{"compound": "Si on Ga's site with added H near the interface of Al2O3 on GaN(0001)", "system": "Ga-face GaN(0001)/Al2O3, interface no. 1, 3.5 Å on the GaN side", "method": "DFT-r2SCAN", "remark": "one site in one model; the passivant doesn't stay bonded at the defect; its depth differs with its charge; not checked against measurements", "hydrogen binding energy relative to the interstitial 5.1 Å inside GaN, with the Fermi level at the valence band maximum of GaN (positive if bound) [eV]": 0.18, "ΔEb (positive if bound) with respect to H_i 5.1 Å deep in the GaN, EF at midgap(GaN) [eV]": 0.18}